First-principles data

crystal & symmetry & functional & bulk modulus [GPa] \\
\hline
hexagonal CaZnSn & #194 & r2SCAN & 47 \\